Calculations on the reaction Rh(CH2CHCHCH2)(Cp)* → Rh(CH2CHCHCH)(Cp)* + H* on Rh(100) with optB88-vdW//rev-vdW-DF2 (remark: this method puts whole depositions too far uphill; an adsorbate's ring lies on the surface, and has nearly left its metal) yield an energy change of the surface reaction, each species adsorbed on its own of -0.32 eV.
Calculations on migration of the F interstitial in B2 Ta1 (space group P6/mmm) (in the fastest direction, within the (001) plane) with RPBE + harmonic transition-state theory on rescaled r2SCAN geometries and vibrations (remark: not checked against measurements; the real crystal is probably full of vacancies, unlike this ideal one; most of the impurity would be trapped at vacancies, so a measured diffusivity would be lower) yield a log10 diffusivity (m²/s, T = 100 °C) of -11.4, a log10 diffusivity (m²/s, T = 400 °C) of -9.4, a log10 diffusivity (m²/s, T = 800 °C) of -8.5, an activation energy for diffusion from the Arrhenius slope at 400 °C of 0.33 eV and a log₁₀[D₀/(m² s⁻¹)] at 400 °C of -6.9.
Calculations on a Bi substitutional on Ge (Bi_Ge) in zinc-blende GeSi (space group F-43m) (ordered model, charge +1) with PBEsol (partly with r2SCAN force constants) + T-matrix (remark: not checked against measurements; the real, disordered material conducts heat much less well) yield a lowest resonance frequency in phonon scattering from the phase shifts, including broad resonances of 1.8 THz.
Calculations on N on O's site near the interface of amorphous SiO2 on amorphous InGaZnO4 (6.3 Å into the amorphous InGaZnO4 from interface 2) with TASK (remark: one site in one model; a metastable level in HSE06; the same calculation in HSE06 missed its lab check) yield a (+1/0) charge transition level above the a-InGaZnO₄ VBM of 1.13 eV and a (0/-1) charge transition level above the a-InGaZnO₄ VBM of 1.31 eV.
With transition-state theory with Eckart tunneling on CCSD(T)//ωB97X-D3(BJ), we obtain for the gas-phase proton-transfer reaction SiClI₂CH₃ + HI → SiClI₃ + CH₄ (remark: the same calculation in ωB97M-V missed its lab check on rates; its basis overbinds saddles with such heavy atoms, so the barrier is probably too low) a log10(k∞/cm³ molecule⁻¹ s⁻¹) at 100 °C of -44.9, a log10(k∞/cm³ molecule⁻¹ s⁻¹) at 200 °C of -38.5, a log10(k∞/cm³ molecule⁻¹ s⁻¹) at 300 °C of -34.2 and a log10(k∞/cm³ molecule⁻¹ s⁻¹) at 400 °C of -31.2.
Calculations on 2H-MoTe2 (P63/mmc) with Ti on 4.17% of the Mo sites (5.4×10²⁰ cm⁻³) (bulk layered crystal, periodic array of neutral dopants, at the undoped r2SCAN+rVV10 lattice, site symmetry mm2, no spin-orbit coupling) with LAK on r2SCAN+rVV10 geometries (remark: not checked against measurements) yield a computed EC − EV of the undoped host of 0.942 eV.
With LC-ωPBE-D3(BJ)/SMD//B3LYP-D4, we obtain for the aqueous-phase Si-O bond breaking of the silylated oxide or low-k film cluster model Si(CH₂Cl)(CH₃)₂-OSiH₃ by HF and H₃O⁺ together (3 further explicit waters, etchant at 1 mol/L, its parts already together, direct path with no adduct) (remark: this method missed its lab check; the change with temperature is unreliable) a lg(k/s⁻¹) per bond from Eyring theory at 80 °C and c(preassociated etchant) = 1 mol/L of -1.4.
With r2SCAN molecular dynamics, we obtain for the recoil ejection of W from the surface of half-monolayer O on W(110), (2×1) structure with O in threefold-coordinated hollow sites (kick along the outward normal to the W atom, which has 10 W-W and 1 W-O bonds to the surface and lies 1.20 Å below the highest atom, 1.13 nm² cell at 0 K) (remark: this method missed its lab check on differences between elements' cohesive energies; the free atom's calculated spin isn't the real one's; it probably has to squeeze past another atom) a minimum recoil kinetic energy needed to escape the surface of 10.9 eV and a threshold recoil energy normalized to the frozen-atom removal energy of 1.10.
Calculations on O vacancy with 2 added H atoms near the monoclinic HfO₂(001)/amorphous SiO₂ interface (0.7 Å into the monoclinic HfO2 from interface 1) with r2SCAN meta-GGA (remark: one site in one model; the passivant doesn't stay bonded at the defect; a nearby site is lower; a lower state of another sort isn't counted; its depth differs with its charge; not checked against measurements) yield a binding energy (positive if bound) relative to 2 free H atoms (Fermi level at the VBM of monoclinic HfO2) of 8.03 eV.
With transition-state theory with Eckart tunneling on ωB97M-V//ωB97X-D3(BJ), we obtain for the gas-phase proton-transfer reaction Nb(CH₃)₃Cl₂ + HI → Nb(CH₃)₂Cl₂I + CH₄ (remark: this method missed its lab check on rates) a log10 of the per-collision reaction probability at 100 °C in the high-pressure limit of -10.6, a log10 of the per-collision reaction probability at 200 °C in the high-pressure limit of -9.2, a log10 of the per-collision reaction probability at 300 °C in the high-pressure limit of -8.3 and a log10 of the per-collision reaction probability at 400 °C in the high-pressure limit of -7.7.
With r2SCAN+rVV10, we obtain for the band of the O-H stretch of hydrogen-bonded OH bonded to Si (the 2nd highest in wavenumber of 3 such; one mode per cell) at the reacting site after the step O-H* + SiMe3(NC4H8) → O-SiMe2(NC4H8)* + CH4 on a-SiO₂ (4.1 OH/nm²) (1.5 nm² cell) (remark: such values missed their lab check in r2SCAN+rVV10; one small patch, and a learned potential made the glass; the product may have lower forms; rough for a hydrogen-bonded group) a Morse-corrected vibrational frequency of 3086 cm⁻¹.
Calculations on migration of the Re interstitial in Ni2 Si1 (space group Pnma) (axes b < a < c) with PBEsol on r2SCAN geometries (remark: not checked against measurements; the whole cell distorts, so it may depend on the cell's size) yield an activation energy for migration in the [010] direction of 2.08 eV, an activation energy for migration in three dimensions of 2.20 eV and a solution energy at the highest saddle point, relative to bulk Re of 6.19 eV.
Calculations on the metal atom (of those within 4 Å) whose 1s level changes most at interstitial H (charge +1) in a-InGaZnO (In:Ga:Zn = 2:1:2) with r2SCAN meta-GGA (remark: such values missed their lab check, which had only other elements; a learned potential made the glass; some sites include a lasting rearrangement of the glass) yield a mean absolute nuclear quadrupole coupling constant C_Q of indium-115 across 12 sites where that atom is indium of 227 MHz, a smallest absolute ¹¹⁵In quadrupole coupling constant C_Q among 12 sites where the atom is In of 136 MHz, a largest absolute ¹¹⁵In quadrupole coupling constant C_Q among 12 sites where the atom is In of 378 MHz, a standard deviation (1σ) of the magnitude of the ¹¹⁵In quadrupolar coupling constant C_Q over 12 In sites of 78 MHz, an absolute value of C_Q(¹¹⁵In), averaged over the 6 sites with 5-fold oxygen coordination of 263 MHz and an absolute value of C_Q(¹¹⁵In), averaged over the 5 sites with 6-fold oxygen coordination of 184 MHz.
Calculations on the Zn–C complex (Zn_Al–C_O) in α-Al₂O₃ (charge -1, spin 1, about C1 symmetry, nucleus: Al with 5 O at 1.86 to 1.99 Å and 1 C at 1.94 Å, 1.94 Å from the atom with the most spin) with PBEsol on HSE06 geometries yield a ²⁷Al nuclear quadrupole coupling constant (NQCC) of -9.25 MHz and a site spin magnetisation (Voronoi-cell integration) of 0.053 electrons.
Calculations on Ag at the Mo/TiN coincidence phase boundary, (110) plane of Mo against the N-terminated (111) plane of TiN (one solute atom per 0.98 nm², matched at 14:13 surface cells, rotated by 0.8°, TiN strained by 0.2% and -2.7%) with RPBE (remark: not checked against measurements; an idealized interface, with no sites tried inside the TiN) yield a minimum segregation energy over all sites, relative to a substitutional site in bulk Mo (negative if bound) of -0.50 eV.
With HSE06 ΔSCF on r2SCAN+rVV10 geometries, we obtain for a Ti atom (bonded to 4 Cl, and to 2 O of the surface) of intact adsorbed TiCl4 on ZrO₂(-111) (monoclinic, hydroxylated, bridging OH at 4.5 nm⁻²) (coverage 0.75 per nm²) (remark: its lab check passed, but had no case like this; its calibration, in a metal, may not carry over; a bond of the surface opens; less sure, as electrons probably drifted into a level that the hole pulls down; less sure for a transition metal in a compound) an EB(Ti 2p3/2) (adsorbate-free surface E_vac = 0, calibrated to one experimental line) of 462.96 eV.
With r2SCAN+rVV10, we obtain for the reaction NH3 → NH2* + H* (dissociative adsorption) on bare GaAs(110) (1.35 nm² cell) (remark: not checked against measurements) an adsorption energy before reaction (negative if bound) of -1.34 eV, an energy of the product relative to the separated reactants of 0.23 eV and an energy change from the separated reactants to the product, at the best site located of -0.21 eV.
Calculations on a single Ni adatom on bare TaC(100) with transition-state theory on rev-vdW-DF2 with r2SCAN+rVV10's prefactor (remark: the same calculation in r2SCAN+rVV10 missed its lab check on barriers) yield a rate constant k_hop(25 °C) per path, easiest direction of 1.5e+07 s⁻¹, a rate constant k_hop(100 °C) per path, easiest direction of 1.4e+08 s⁻¹, a rate constant k_hop(250 °C) per path, easiest direction of 1.9e+09 s⁻¹ and a rate constant k_hop(400 °C) per path, easiest direction of 8.1e+09 s⁻¹.
With transition-state theory with Eckart tunneling on PW6B95-D3(BJ)//ωB97X-D3(BJ), we obtain for the gas-phase addition of N₂H₄ onto W((CH₃)₃CN)2(N(CH₃)₂)2, yielding the adduct W((CH₃)₃CNH)((CH₃)₃CN)(N(CH₃)₂)2(NH₂NH) (remark: not checked against measurements; may be far slower at low pressure) a log10(k∞/cm³ molecule⁻¹ s⁻¹) at 100 °C of -26.9, a log10(k∞/cm³ molecule⁻¹ s⁻¹) at 200 °C of -24.7, a log10(k∞/cm³ molecule⁻¹ s⁻¹) at 300 °C of -23.1 and a log10(k∞/cm³ molecule⁻¹ s⁻¹) at 400 °C of -21.9.
With r2SCAN with HSE06 band edges, we obtain for interstitial Ar in zinc-blende GaP (space group F-43m) (in the growth that favours it most, with chemical potentials relative to the elements of 0 eV for Ar) (remark: a lower state may be missing; not checked against measurements) a defect formation energy ΔHD,q (q = +2, EF = EV) of 4.55 eV, a defect formation energy ΔHD,q (q = +1, EF = EV) of 5.83 eV, a defect formation energy ΔHD,q (q = 0, EF = EV) of 5.90 eV and a midgap formation energy of 5.90 eV.
Calculations on the gas-phase protolysis Pt(CH3)3Cp + CH3SH → Pt(CH3S)(CH3)2Cp + CH4 with ωB97X-D3(BJ) yield a length of the new platinum–sulfur bond in the first reaction product of 2.30 angstrom, a MBO(Pt–S) for the new bond in the first product of 0.92, a Hirshfeld charge q(Pt) in the first product of 0.47 e, a newly formed H–C bond distance in product 2 of 1.10 angstrom and a Mayer bond order of the second product's new hydrogen–carbon bond of 1.00.
Calculations on Mn segregant at the N-terminated Mo(110)/WC-type TaN(0001) coincidence interface (one solute atom per 1.05 nm², matched at 15:14 surface cells, rotated by 0.4°, TaN strained by 1.4% and -0.7%) with r2SCAN meta-GGA (remark: this method missed its lab check; an idealized interface, with no sites tried inside the TaN; the fracture surfaces are metastable) yield a Rice-Wang change in cleavage work per impurity atom (negative when embrittling), impurity left on the Mo side of the cleaved interface of -0.65 eV and a change in work of separation per area for cleavage that leaves the solute on molybdenum of -0.10 J/m2.
With r2SCAN with semicore states, we obtain for an O atom (bonded to 1 In and 3 Zn at 1.98 to 2.12 Å) in a-InGaZnO (In:Ga:Zn = 1:1:4) (defect-free, quenched sample 5) (remark: such values missed their lab check; a learned potential made the glass) a ¹⁷O NMR quadrupolar coupling parameter C_Q of -2.02 MHz.
Calculations on the vacancy–S complex (v_Ga–S_N) in α-GaN (charge 0, spin 1, about C1 symmetry, nucleus: Ga with 4 N at 1.92 to 1.95 Å, 1.94 Å from the atom with the most spin) with PBEsol on HSE06 geometries (remark: the isotropic part lacks core polarization) yield an isotropic hf interaction constant a of ⁶⁹Ga of -39.8 MHz and a ⁶⁹Ga anisotropic hyperfine parameter b (A∥ = a + 2b) of 1.65 MHz.